Computed values

cubic Al4 Mn1 (Im-3m) by DFT (PBEsol) -> density 3.125 g/cm³, mean distance to the nearest neighbour 2.413 Å, lattice constant a 5.573 Å, mean distance from the Al site to its 2 nearest neighbours 2.413 Å [lab value: Al4 Mn1 (phase not stated): density = 3.624 g/cm³ (X-ray)]